{"formula": "Ru(0001) surface covered by disordered RuO2 with 3.8 OH/nm² (Ru native-oxide model)", "case": "reaction O-H* + Ru(tmm)(CO)3 → O-Ru(CO)3(tmm·H)* (Ru(tmm)(CO)3 = tricarbonyl(trimethylenemethane)ruthenium) at a full inhibitor layer of (dimethylamino)trimethylsilane (bound by SiMe3(NMe2) + H* → SiC3H9* + C2H7N; 2.5 per nm²), less one molecule per cell,, 1.57 nm² supercell, gas pressure 10 Pa", "xc": "transition-state theory on rev-vdW-DF2//r2SCAN+rVV10", "remark": "not checked against measurements; its electronic state is in doubt; one patch of a glass that a learned potential made; other bonds change too; the product can fall back, so it assumes a further step that takes 1 s; with estimated vibrations", "log10 of the net rate per site in s⁻¹ at 150 °C, ignoring competing reactions": -17.2, "log10 of the net rate per site in s⁻¹ at 250 °C, ignoring competing reactions": -16.6, "log10 of the net rate per site in s⁻¹ at 350 °C, ignoring competing reactions": -16.2}
{"formula": "F adatom on H-terminated Ge(111), each top Ge atom bearing one H", "case": "coverage 0.80 per nm², reacted: HF (with H from the surface, unbound)", "xc": "RPBE-D3//r2SCAN+rVV10", "remark": "not checked against measurements; other products may be lower", "adsorption energy with surface reaction, referenced to the gas-phase molecule (exothermic negative) [eV]": -3.12}
{"formula": "tetragonal B2CIr2La", "sg": "I4/mmm", "case": "r2SCAN-optimized geometry", "xc": "HSE06", "ballistic conductance per unit area across the (001) plane [×10¹⁵ S/m²]": 0.500, "ballistic conductance per unit area across the (100) plane [×10¹⁵ S/m²]": 0.609, "ballistic conductance per unit area across the (110) plane [×10¹⁵ S/m²]": 0.604, "ballistic conductance per unit area across the (101) plane [×10¹⁵ S/m²]": 0.593, "ballistic conductance per unit area across the (111) plane [×10¹⁵ S/m²]": 0.597}
{"formula": "free-standing single layer of 1T-HfSe2 with one adsorbed hafnium atom", "xc": "HSE06", "remark": "depends on the cell's size; not checked against measurements", "binding energy of the free neutral atom to the sheet (positive if bound) [eV]": 4.15}
{"formula": "gaseous ZnEt2(NCMe)", "case": "name: (acetonitrile)diethylzinc", "xc": "PBE0-D3(BJ)//ωB97X-D3(BJ)", "remark": "not checked against measurements; the ion is at best metastable; a dipole-bound anion wouldn't show in this basis", "AEA [eV]": 0.05}
{"formula": "a-InGaZnO (In:Ga:Zn = 1:3:6)", "case": "Zn atom (bonded to 4 O; 3.70 Å from the defect) at an O vacancy holding two H (charge +2; as one H on metal and a hydroxyl; the missing O was bonded to 1 Ga and 3 Zn; nearest metals Ga at 1.7 Å, Zn at 2.0 Å, Zn at 2.1 Å, Zn at 2.4 Å and Ga at 3.3 Å)", "xc": "HSE06 on r2SCAN geometries", "remark": "such values missed their lab check; a learned potential made the glass; includes a lasting rearrangement of the glass", "⁶⁷Zn C_Q [MHz]": -19.0}
{"formula": "intermediate minimum on the potential energy surface for the gas-phase ligand exchange Ti(CH3)Cl3 + AlH3 → TiHCl3 + AlH2(CH3)", "case": "on the singlet surface, new bonds made with the old ones still present", "xc": "r2SCAN-D4//ωB97X-D3(BJ)", "remark": "not checked against measurements", "H(298 K) − ΣH(free reactants, 298 K) [kJ mol⁻¹]": -56.0}
{"formula": "hydroxyl-terminated α-Al2O3(0001) (15.3 μ-OH/nm²)", "case": "loss peak (mostly the O-H stretch of OH bonded to two Al; the lower in wavenumber of 2 such) in the infrared difference spectrum (after less before, reacting groups only, field normal to the surface, 20 cm-1 line width) of the step O-H* + SiH3(NSi2H6) → O-SiH3* + disilazane, supercell cross-section 1.4 nm²", "xc": "r2SCAN+rVV10", "remark": "not checked against measurements; the product may have lower forms", "IR int. loss (normalized per cell, height-matched single line) [km/mol]": 7.4}
{"formula": "gas-phase ion-pair formation e⁻ + InH(NMe2) → In(NMe2)⁺ + H⁻ + e⁻", "xc": "ωB97M-V//ωB97X-D3(BJ)", "remark": "not checked against measurements", "0 K thermochemical threshold energy [eV]": 7.20}
{"formula": "nitrogen substituting for oxygen in amorphous InGaZnO4 with a low density of 5.24 g/cm³", "case": "site: O, original coordination: 2 Ga (1.80, 1.87 Å) + 1 Zn (1.95 Å), Fermi level: CBM, reference states: ½N2 and ½O2", "xc": "DD-PBE0", "remark": "a learned potential made the glass; not checked against measurements, and a related check on crystals missed; one site in one model", "formation energy at charge +1 [eV]": 6.70, "formation energy at charge -1 [eV]": 3.62}
{"formula": "a 2-atom Ir cluster on Si(111), with one CH3 on each top Si atom", "case": "lowest form found, unreacted with the surface", "xc": "rev-vdW-DF2", "remark": "the same calculation in r2SCAN+rVV10 missed its lab check; rests on an intact structure that is metastable against reacting with the surface", "energy per atom relative to the bulk metal [eV]": 4.93, "per-atom atomisation energy of the adsorbed cluster into gas-phase atoms, leaving the clean slab [eV]": 2.78}
{"formula": "dangling bond on an N atom bonded to two Ga atoms and one Al atom close to the Al0.25Ga0.75N(0001)/Al2O3 interface", "case": "1.1 Å into the Al0.25Ga0.75N from interface 2, the N face, (000-1), of Al0.25Ga0.75N against Al2O3, total charge +1, reaction: among the atoms of N-H + H on an anion, a step that breaks N-H and O-H and forms N-H and O-H", "xc": "r²SCAN", "remark": "one path at one site in one model; a more direct path may be much lower; more than one step, with one saddle converged; not checked against measurements", "E_a,fwd [eV]": 0.72, "reverse reaction barrier [eV]": 0.72}